{"formula": "CrN₂Ti", "sg": "P4/mmm, tetragonal", "xc": "BEEF-vdW", "remark": "doubtful: the cell and its end members may not have kept one structure", "mixing energy relative to TiN and CrN in the Fm3̄m structure [meV per atom]": -46.14}